Calculated properties

Compound, Symmetry, System, Functional, Ionization potential [eV]
BaS3, Aea2, "(100) surface, 10.3 Å film", r2SCAN, 4.45
(11-20)-oriented burnt lime surface, P63/mmc, 9.9 Å film, r2SCAN, 4.04
(100)-oriented ordered Cd0.6Zn0.4Se0.4Te0.6 surface, Imm2, 8.7 Å film, HSE06, 5.75
CaTlBr3, -, isolated sheet, r²SCAN+D4, 6.77